Calculations on Mn migration by the vacancy mechanism in TiAl3 in I4/mmm (starting from Mn on Al's site and a vacancy of Al, whose lowest pair has Mn moved to Ti's site) with optB86b-vdW on r2SCAN geometries (remark: not checked against measurements; a lower, disordered structure isn't counted; the host rearranges differently round the pair and the lone vacancy) yield a solute–vacancy binding enthalpy at 0 K (positive when the pair is bound) of 0.24 eV.
With optB86b-vdW on r2SCAN geometries, we obtain for dissolved Ga in Ru2Al3 in I4/mmm (rich limits set by the pure elements or spontaneous vacancies, ignoring other compounds) (remark: the same calculation in r2SCAN missed its lab check; this route is in doubt) a Ru-rich equilibrium activation enthalpy of diffusion via V_Ru, with its most stable site as the zero of energy of 7.43 eV, an activation energy for Al-vacancy-mediated diffusion at equilibrium under Ru-rich conditions, referenced to the most stable site of 2.63 eV, an activation energy for Ru-vacancy-mediated diffusion at equilibrium under Al-rich conditions, referenced to the most stable site of 3.48 eV and an Al-rich equilibrium activation enthalpy of diffusion via V_Al, with its most stable site as the zero of energy of 4.25 eV.